First-principles data

| Compound | Space group | System | Method | Remark | Electron band mass [m0] |
|---|---|---|---|---|---|
| tetragonal CaGeAs2 | I-42d | - | optB86b-vdW | doubtful: the gap is so narrow that the bands may be inverted | 0.41 |
| Se | R-3 | at 1.5 GPa | rev-vdW-DF2 | doubtful | 0.20 |
| Li2Ta2SeTe3 | P3m1 | at 4 GPa | TASK | - | 0.44 |
| monoclinic C16H10CdN4S4 | C2 | - | rVV10 | doubtful | 1.05 |